LaNiZnGe (R3m) by HSE12+SOC → density of electronic states g(E) within roughly 0.2 eV on either side of the Fermi level 0.421 states/eV per atom, mean Fermi speed 5.636 10⁵ m/s
infinite-layer SrCuO2 (P4/mmm) by r2SCAN+D3(BJ) → density of electronic states g(E) within roughly 0.2 eV on either side of the Fermi level 0.173 states/eV per atom, mean Fermi speed 6.948 10⁵ m/s
TaW5Ti2 (I4/mmm) by DFT-r2SCAN → density of electronic states g(E) within roughly 0.2 eV on either side of the Fermi level 1.030 states/eV per atom
PtTe2 (Pnnm) by LAK → density of electronic states g(E) within roughly 0.2 eV on either side of the Fermi level 0.653 states/eV per atom
Ta2NbMo3C3 (P3m1) by DFT (LDA) → density of electronic states g(E) within roughly 0.2 eV on either side of the Fermi level 0.349 states/eV per atom
AgCu8 (I4/mmm), under biaxial strain of +2.4% in the (001) plane by HSEsol (remark: doubtful: the k-mesh, or the interpolation on it, may be too coarse) → density of electronic states g(E) within roughly 0.2 eV on either side of the Fermi level 0.235 states/eV per atom
TaVMoCu (F-43m) by DFT (LDA) → density of electronic states g(E) within roughly 0.2 eV on either side of the Fermi level 1.159 states/eV per atom, mean Fermi speed 2.562 10⁵ m/s, largest local spin magnetic moment μ_spin 0.000 μB
WMoRhPt (Pmmm) by GAM → density of electronic states g(E) within roughly 0.2 eV on either side of the Fermi level 0.776 states/eV per atom, mean Fermi speed 3.691 10⁵ m/s, Drude plasma energy ħω_p averaged over directions 5.729 eV, direction-averaged ρλ 8.592 10⁻¹⁶ Ω m²
CoPdO2 (R-3m), in the RhPdO2 lattice by r2SCAN+rVV10 → density of electronic states g(E) within roughly 0.2 eV on either side of the Fermi level 0.199 states/eV per atom, mean Fermi speed 4.437 10⁵ m/s
Co2MnNiB2 (Fmm2), +0.75% [001]/[100] shear strain by AM05 → density of electronic states g(E) within roughly 0.2 eV on either side of the Fermi level 0.994 states/eV per atom, degree of spin polarisation around EF -38.34 %, largest local spin magnetic moment μ_spin 2.446 μB
L21-Ni2TiAl by PBEsol+SOC → density of electronic states g(E) within roughly 0.2 eV on either side of the Fermi level 0.853 states/eV per atom
La2RuPd (Fm-3m) by HSE12 → density of electronic states g(E) within roughly 0.2 eV on either side of the Fermi level 0.459 states/eV per atom, mean Fermi speed 5.105 10⁵ m/s